Calculated properties

Crystal; Case; Theory; Result
gaseous MgBr; name: magnesium monobromide; ωB97X-D3(BJ); Mg–Br interatomic distance 2.352 Å
gaseous MgBr(NH2)⁺; doublet, cation of: amidobromomagnesium; ωB97X-D3(BJ); "Mg–Br interatomic distance 2.261 Å; Mg–N interatomic distance 2.096 Å; Br–Mg–N angle 180 degrees"